compound, space group, system, theory, result
W3Cr, Fm-3m, -, DFT-r2SCAN, E_form 0.13 eV per atom
ZrSnS4, P21, "(100) surface plane, 6.2-Å-thick slab", DFT-r2SCAN, conduction band minimum below the vacuum level 5.08 eV
inverse trirutile Cr2TeO6, -, "(001) surface plane, 13.7-Å-thick slab", DFT-PBEsol, maximum site-projected spin moment 2.193 μ_B
Ti3Nb3GeSi2, P-62m, "(10-10) surface, 11.8 Å film", DFT-PBEsol, E_surf 2.74 J/m²